{"compound": "perovskite SrTiO3", "system": "stress-free, space group Cc, pseudocubic axes a ≤ b ≤ c", "method": "PBEsol on r²SCAN+rVV10 geometries", "remark": "not checked against measurements; its symmetry isn't settled", "average strontium Born charge along a [e]": 2.54, "mean strontium dynamical effective charge along the b axis [e]": 2.55, "⟨Z*cc⟩ of Sr [e]": 2.55, "average titanium Born charge along a [e]": 7.16, "mean titanium dynamical effective charge along the b axis [e]": 7.17, "⟨Z*cc⟩ of Ti [e]": 7.17}
{"compound": "SrHfO3 (perovskite)", "system": "(111) film at 0% biaxial strain, space group Pnma, pseudocubic axes a ≤ b ≤ c", "method": "PBEsol on r²SCAN+rVV10 geometries", "remark": "not checked against measurements", "average strontium Born charge along a [e]": 2.47, "mean strontium dynamical effective charge along the b axis [e]": 2.53, "⟨Z*cc⟩ of Sr [e]": 2.53, "average hafnium Born charge along a [e]": 5.73, "mean hafnium dynamical effective charge along the b axis [e]": 5.71, "⟨Z*cc⟩ of Hf [e]": 5.71}
{"compound": "Hf-site co-substituted SrHfO3 perovskite (1 Mg + 2 Nb, 8-f.u. cell)", "system": "zero-stress geometry in P-1, lowest-energy atomic arrangement found, axes chosen so that apc ≤ bpc ≤ cpc", "method": "PBEsol on r²SCAN+rVV10 geometries", "remark": "not checked against measurements", "average strontium Born charge along a [e]": 2.54, "mean strontium dynamical effective charge along the b axis [e]": 2.51, "⟨Z*cc⟩ of Sr [e]": 2.55, "average magnesium Born charge along a [e]": 2.35, "mean magnesium dynamical effective charge along the b axis [e]": 2.72, "⟨Z*cc⟩ of Mg [e]": 2.71}
{"compound": "perovskite SrTiO3 with 7 Hf for Ti in 8 formula units", "system": "one quasi-random cell, stress-free, space group P-1, pseudocubic axes a ≤ b ≤ c", "method": "PBEsol on r²SCAN+rVV10 geometries", "remark": "not checked against measurements", "average strontium Born charge along a [e]": 2.49, "mean strontium dynamical effective charge along the b axis [e]": 2.53, "⟨Z*cc⟩ of Sr [e]": 2.54, "average hafnium Born charge along a [e]": 5.84, "mean hafnium dynamical effective charge along the b axis [e]": 5.83, "⟨Z*cc⟩ of Hf [e]": 5.83}
{"compound": "Ti-site co-substituted SrTiO3 perovskite (1 Mg + 2 Nb, 8-f.u. cell)", "system": "lowest-energy configuration found, zero stress, space group P1, pseudocubic axes with a ≤ b ≤ c", "method": "PBEsol on r²SCAN+rVV10 geometries", "remark": "not checked against measurements; its symmetry isn't settled", "average strontium Born charge along a [e]": 2.53, "mean strontium dynamical effective charge along the b axis [e]": 2.53, "⟨Z*cc⟩ of Sr [e]": 2.61, "average magnesium Born charge along a [e]": 2.69, "mean magnesium dynamical effective charge along the b axis [e]": 2.69, "⟨Z*cc⟩ of Mg [e]": 2.72}
{"compound": "Ti-site co-substituted SrTiO3 perovskite (1 Sc + 1 Nb, 8-f.u. cell)", "system": "lowest-energy configuration found, zero stress, space group P1, pseudocubic axes with a ≤ b ≤ c", "method": "PBEsol on r²SCAN+rVV10 geometries", "remark": "not checked against measurements; functionals give different space groups", "average strontium Born charge along a [e]": 2.53, "mean strontium dynamical effective charge along the b axis [e]": 2.55, "⟨Z*cc⟩ of Sr [e]": 2.55, "average titanium Born charge along a [e]": 6.56, "mean titanium dynamical effective charge along the b axis [e]": 6.81, "⟨Z*cc⟩ of Ti [e]": 6.79}
{"compound": "4-formula-unit SrTiO3 perovskite supercell with 1 La substituted for Sr and 1 Al for Ti", "system": "lowest-energy configuration found, (001) film under 0% biaxial strain, space group P1, pseudocubic axes with a ≤ b", "method": "PBEsol on r²SCAN+rVV10 geometries", "remark": "not checked against measurements; for one orientation of the dopants", "average strontium Born charge along a [e]": 2.59, "mean strontium dynamical effective charge along the b axis [e]": 2.53, "⟨Z*cc⟩ of Sr [e]": 2.65, "average lanthanum Born charge along a [e]": 4.12, "mean lanthanum dynamical effective charge along the b axis [e]": 4.38, "⟨Z*cc⟩ of La [e]": 4.31}
{"compound": "perovskite-type SrHfO3 with 2 Al on the Hf sublattice and 1 vacancy on the O sublattice per 8 formula units", "system": "lowest arrangement found, stress-free, space group Amm2, pseudocubic axes a ≤ b ≤ c", "method": "PBEsol on r²SCAN+rVV10 geometries", "remark": "not checked against measurements", "average strontium Born charge along a [e]": 2.51, "mean strontium dynamical effective charge along the b axis [e]": 2.51, "⟨Z*cc⟩ of Sr [e]": 2.54, "average hafnium Born charge along a [e]": 5.45, "mean hafnium dynamical effective charge along the b axis [e]": 5.45, "⟨Z*cc⟩ of Hf [e]": 5.71}
{"compound": "coherent, periodic (001) multilayer of perovskite-phase SrTiO3 and SrSnO3", "system": "P1 structure at zero stress, 1 + 1 cation planes per period, a ≤ b (pseudocubic)", "method": "PBEsol on r²SCAN+rVV10 geometries", "remark": "not checked against measurements; its symmetry isn't settled", "average strontium Born charge along a [e]": 2.50, "mean strontium dynamical effective charge along the b axis [e]": 2.52, "⟨Z*cc⟩ of Sr [e]": 2.62, "average titanium Born charge along a [e]": 6.72, "mean titanium dynamical effective charge along the b axis [e]": 6.74, "⟨Z*cc⟩ of Ti [e]": 5.77}
{"compound": "perovskite SrTiO3 with 2 Gd for Sr and 1 Sr vacancy in 8 formula units", "system": "lowest arrangement found, stress-free, space group Pmm2, pseudocubic axes a ≤ b ≤ c", "method": "PBEsol on r²SCAN+rVV10 geometries", "remark": "not checked against measurements", "average strontium Born charge along a [e]": 2.51, "mean strontium dynamical effective charge along the b axis [e]": 2.53, "⟨Z*cc⟩ of Sr [e]": 2.69, "average gadolinium Born charge along a [e]": 4.10, "mean gadolinium dynamical effective charge along the b axis [e]": 4.08, "⟨Z*cc⟩ of Gd [e]": 3.54}
{"compound": "SrSnO3 (perovskite)", "system": "(001) epilayer, 0% equibiaxial strain, Pnma, pseudocubic axes chosen so that a ≤ b", "method": "PBEsol on r²SCAN+rVV10 geometries", "remark": "not checked against measurements", "average strontium Born charge along a [e]": 2.54, "mean strontium dynamical effective charge along the b axis [e]": 2.50, "⟨Z*cc⟩ of Sr [e]": 2.54, "average tin Born charge along a [e]": 4.28, "mean tin dynamical effective charge along the b axis [e]": 4.29, "⟨Z*cc⟩ of Sn [e]": 4.28}
{"compound": "Ruddlesden-Popper Sr3Zr2O7", "system": "stress-free, space group Cmc21, the ideal Ruddlesden-Popper cell's axes a ≤ b", "method": "PBEsol on r²SCAN+rVV10 geometries", "remark": "not checked against measurements", "average strontium Born charge along a [e]": 2.41, "mean strontium dynamical effective charge along the b axis [e]": 2.41, "⟨Z*cc⟩ of Sr [e]": 2.61, "average zirconium Born charge along a [e]": 5.85, "mean zirconium dynamical effective charge along the b axis [e]": 5.85, "⟨Z*cc⟩ of Zr [e]": 5.34}
{"compound": "perovskite-type SrTiO3 in which hafnium replaces 5 of the titanium atoms in 8 formula units", "system": "one SQS supercell relaxed to zero stress, P1 symmetry, pseudocubic a ≤ b ≤ c", "method": "PBEsol on r²SCAN+rVV10 geometries", "remark": "not checked against measurements", "average strontium Born charge along a [e]": 2.50, "mean strontium dynamical effective charge along the b axis [e]": 2.53, "⟨Z*cc⟩ of Sr [e]": 2.57, "average titanium Born charge along a [e]": 6.08, "mean titanium dynamical effective charge along the b axis [e]": 6.08, "⟨Z*cc⟩ of Ti [e]": 6.09}
{"compound": "perovskite SrTiO3 with 1 Hf for Ti in 4 formula units", "system": "(111) film at +2% biaxial strain, space group P1, pseudocubic axes a ≤ b ≤ c", "method": "PBEsol on r²SCAN+rVV10 geometries", "remark": "not checked against measurements; for one orientation of the dopants", "average strontium Born charge along a [e]": 2.52, "mean strontium dynamical effective charge along the b axis [e]": 2.53, "⟨Z*cc⟩ of Sr [e]": 2.57, "average hafnium Born charge along a [e]": 6.40, "mean hafnium dynamical effective charge along the b axis [e]": 6.38, "⟨Z*cc⟩ of Hf [e]": 6.42}
{"compound": "perovskite-type SrTiO3 in which barium replaces 4 of the strontium atoms in 8 formula units", "system": "one quasi-random cell, (110) film at +2% biaxial strain, space group Cc, pseudocubic axes a ≤ b", "method": "PBEsol on r²SCAN+rVV10 geometries", "remark": "not checked against measurements; for one orientation of the dopants", "average strontium Born charge along a [e]": 2.59, "mean strontium dynamical effective charge along the b axis [e]": 2.59, "⟨Z*cc⟩ of Sr [e]": 2.61, "average barium Born charge along a [e]": 2.74, "mean barium dynamical effective charge along the b axis [e]": 2.74, "⟨Z*cc⟩ of Ba [e]": 2.81}
{"compound": "perovskite SrTiO3 with 1 Mg for Ti and 1 W for Ti in 4 formula units", "system": "lowest arrangement found, stress-free, space group P-1, pseudocubic axes a ≤ b ≤ c", "method": "PBEsol on r²SCAN+rVV10 geometries", "remark": "not checked against measurements; its symmetry isn't settled", "average strontium Born charge along a [e]": 2.54, "mean strontium dynamical effective charge along the b axis [e]": 2.54, "⟨Z*cc⟩ of Sr [e]": 2.61, "average titanium Born charge along a [e]": 7.03, "mean titanium dynamical effective charge along the b axis [e]": 7.03, "⟨Z*cc⟩ of Ti [e]": 5.83}
{"compound": "Ti-site co-substituted SrTiO3 perovskite (1 Y + 1 Nb, 8-f.u. cell)", "system": "lowest-energy configuration found, zero stress, space group P1, pseudocubic axes with a ≤ b ≤ c", "method": "PBEsol on r²SCAN+rVV10 geometries", "remark": "not checked against measurements", "average strontium Born charge along a [e]": 2.53, "mean strontium dynamical effective charge along the b axis [e]": 2.55, "⟨Z*cc⟩ of Sr [e]": 2.56, "average titanium Born charge along a [e]": 6.04, "mean titanium dynamical effective charge along the b axis [e]": 6.21, "⟨Z*cc⟩ of Ti [e]": 6.19}
{"compound": "coherent, periodic (111) multilayer of perovskite-phase SrTiO3 and LaAlO3", "system": "I-4 structure, 1/1 cation layers per period, no external stress, a ≤ b ≤ c in pseudocubic notation", "method": "PBEsol on r²SCAN+rVV10 geometries", "remark": "not checked against measurements; its symmetry isn't settled", "average strontium Born charge along a [e]": 2.53, "mean strontium dynamical effective charge along the b axis [e]": 2.53, "⟨Z*cc⟩ of Sr [e]": 2.63, "average lanthanum Born charge along a [e]": 4.37, "mean lanthanum dynamical effective charge along the b axis [e]": 4.37, "⟨Z*cc⟩ of La [e]": 4.57}
{"compound": "perovskite SrTiO3 containing 1 Sr vacancy and 2 interstitial H per 8 formula units", "system": "lowest-energy ordering sampled, stress-free Pm structure, pseudocubic axes labeled so that a ≤ b ≤ c", "method": "PBEsol on r²SCAN+rVV10 geometries", "remark": "not checked against measurements", "average strontium Born charge along a [e]": 2.47, "mean strontium dynamical effective charge along the b axis [e]": 2.54, "⟨Z*cc⟩ of Sr [e]": 2.58, "average titanium Born charge along a [e]": 6.87, "mean titanium dynamical effective charge along the b axis [e]": 6.23, "⟨Z*cc⟩ of Ti [e]": 6.33}
{"compound": "coherent, periodic (111) multilayer of perovskite-phase SrTiO3 and BaTiO3", "system": "R3m structure, 1/1 cation layers per period, no external stress, a ≤ b ≤ c in pseudocubic notation", "method": "PBEsol on r²SCAN+rVV10 geometries", "remark": "not checked against measurements", "average strontium Born charge along a [e]": 2.60, "mean strontium dynamical effective charge along the b axis [e]": 2.60, "⟨Z*cc⟩ of Sr [e]": 2.60, "average barium Born charge along a [e]": 2.76, "mean barium dynamical effective charge along the b axis [e]": 2.76, "⟨Z*cc⟩ of Ba [e]": 2.76}
{"compound": "8-formula-unit SrTiO3 perovskite supercell with 3 Y substituted for Sr and 3 Al for Ti", "system": "one SQS supercell relaxed to zero stress, P1 symmetry, pseudocubic a ≤ b ≤ c", "method": "PBEsol on r²SCAN+rVV10 geometries", "remark": "not checked against measurements", "average strontium Born charge along a [e]": 2.57, "mean strontium dynamical effective charge along the b axis [e]": 2.55, "⟨Z*cc⟩ of Sr [e]": 2.68, "average yttrium Born charge along a [e]": 3.92, "mean yttrium dynamical effective charge along the b axis [e]": 4.03, "⟨Z*cc⟩ of Y [e]": 3.85}
{"compound": "SrTiO3 in the perovskite structure with 1 H_i and 1 Ti-site Ga per 4 f.u.", "system": "lowest-energy ordering sampled, stress-free Pm structure, pseudocubic axes labeled so that a ≤ b ≤ c", "method": "PBEsol on r²SCAN+rVV10 geometries", "remark": "not checked against measurements", "average strontium Born charge along a [e]": 2.53, "mean strontium dynamical effective charge along the b axis [e]": 2.54, "⟨Z*cc⟩ of Sr [e]": 2.58, "average titanium Born charge along a [e]": 6.58, "mean titanium dynamical effective charge along the b axis [e]": 6.47, "⟨Z*cc⟩ of Ti [e]": 5.89}
{"compound": "perovskite-type SrTiO3 in which tin replaces 3 of the titanium atoms in 8 formula units", "system": "one SQS supercell relaxed to zero stress, P1 symmetry, pseudocubic a ≤ b ≤ c", "method": "PBEsol on r²SCAN+rVV10 geometries", "remark": "not checked against measurements", "average strontium Born charge along a [e]": 2.51, "mean strontium dynamical effective charge along the b axis [e]": 2.51, "⟨Z*cc⟩ of Sr [e]": 2.60, "average tin Born charge along a [e]": 4.52, "mean tin dynamical effective charge along the b axis [e]": 4.52, "⟨Z*cc⟩ of Sn [e]": 5.16}
{"compound": "SrTiO3 (perovskite)", "system": "(110) film clamped to the lattice of LaNiO3, space group Imm2, pseudocubic axes a ≤ b", "method": "PBEsol on r²SCAN+rVV10 geometries", "remark": "not checked against measurements", "average strontium Born charge along a [e]": 2.55, "mean strontium dynamical effective charge along the b axis [e]": 2.55, "⟨Z*cc⟩ of Sr [e]": 2.51, "average titanium Born charge along a [e]": 7.19, "mean titanium dynamical effective charge along the b axis [e]": 7.20, "⟨Z*cc⟩ of Ti [e]": 7.39}